Na2CdBr2Cl2 (Cmmm, orthorhombic); PET-OMAD-S (machine-learned potential); S-wave velocity of the polycrystalline material: 1.543 km s⁻¹; elastic Debye temperature θ_D: 172.0 K